Computed values

Calculations on IrPtNiAl3 [P4mm] with SevenNet-l3i5 (machine-learned potential) yield a G_Hill of 26.87 GPa, an E_VRH of 76.96 GPa, a stiffness matrix element C11 of 202.5 GPa, a stiffness matrix element C12 of 181.6 GPa, a stiffness matrix element C13 of 183.2 GPa and a stiffness matrix element C33 of 195.4 GPa.

With HSE06@PBE, we obtain for AlB2N2P [I-4m2] (-1.2% uniaxial strain along [100]) a calculated E_gap of 1.8 eV.